Calculations on NiPtAgCuRu4 (space group Pmm2) with r2SCAN meta-GGA yield a density of states within about 0.2 eV of the Fermi level of 1.501 states/eV per atom.
With GGA-PBEsol, we obtain for CuLuO$_3$ (space group Pbcm) (+2.25% shear strain between [010] and [001]) an onset of strong absorption (10 per μm) of 1.271 eV, a reflectance at 589 nm of 33.06 %, a refractive index at 589 nm of 2.289, an extinction coefficient at 589 nm of 1.691, a refractive index at 193 nm of 2.147 and an extinction coefficient at 193 nm of 0.682.
Calculations on CoWSi (space group F$\bar{4}$3m) with GGA-PBEsol yield a density of states within about 0.2 eV of the Fermi level of 1.389 states/eV per atom and a mean Fermi velocity of 2.255 10⁵ m/s.
With PET-OMat-S (machine-learned potential), we obtain for BiPt$_2$BaSb (space group P2$_1$/m) a lowest optical phonon at the zone centre (negative if imaginary) of 29.99 cm⁻¹.
Calculations on CdHgZn2S4 (space group Aem2) with Stillinger-Weber (force field) yield a bulk modulus of 72 GPa.
Calculations on Co$_2$Y$_4$Mg$_3$ (space group P2/m) (+1.5% uniaxial strain along [100], other dimensions held) with HSE06 hybrid DFT yield a calculated band gap of 0.00 eV.
Calculations on ordered CoGa$_{0.75}$Al$_{0.25}$ (space group R$\bar{3}$m) (at 6 GPa) with GGA-PBEsol yield a density of states within about 0.2 eV of the Fermi level of 0.615 states/eV per atom.
Calculations on LaHBrI (space group P-3m1) with r2SCAN+D3(BJ) yield an elastic constant C13 of 6.86 GPa, an elastic constant C33 of 25.54 GPa, an elastic constant C44 of 6.46 GPa and a Poisson's ratio (Hill average) of 0.238.